{"compound": "Si4O5N2/Si(001)", "system": "O atom (bonded to 2 Si at 1.67 to 1.70 Å with an angle of 151°; 1.4 Å from the defect's centre; 0.1 Å into the Si from the interface) at a Si vacancy (charge 0; 0.6 Å into the Si from the interface) in a stack", "method": "PBEsol ΔSCF on HSE06 geometries", "remark": "atoms' shifts narrowly missed their lab check; one small model of the interface; atoms move off their sites", "core-level O 1s binding-energy shift (relative to the same atom without the defect) [eV]": -0.14, "initial-state part of the O 1s shift (relative to the same atom without the defect) [eV]": 0.43, "final-state (screening) part of the O 1s shift (relative to the same atom without the defect) [eV]": -0.57}
{"compound": "4H-CSi", "space_group": "P63mc", "system": "Ti at an interstitial site (Ti_i), 4H polytype, charge 0, spin 1, about Cs symmetry, nucleus: Si with 4 C at 1.86 to 1.98 Å and 1 Ti at 2.45 Å, 2.45 Å from the atom with the most spin, mean of 2 alike", "method": "PBEsol on HSE06 geometries", "remark": "the ground state is unsure", "net spin on the atom (in its Voronoi cell) [electrons]": 0.074}